First-principles data

Na2ZnGeO4 [C2221], (110) surface, 10.9 Å film by SevenNet-0 (machine-learned potential) -> surface energy 0.43 J/m²